Task: estimate the DFT (r2SCAN) result for CsCl-type TiRu.
Answer: real dielectric function ε1(633 nm) 29 and imaginary part of the dielectric function at 633 nm 37